{"formula": "chlorine solute at the Σ7 CSL symmetric tilt boundary (321)[-111] in fcc iridium", "case": "one solute atom per 0.83 nm²", "xc": "PBEsol", "remark": "the same calculation in r2SCAN missed its lab check", "segregation energy from a substitutional site in bulk Ir (negative if bound) (most stable site) [eV]": -2.19}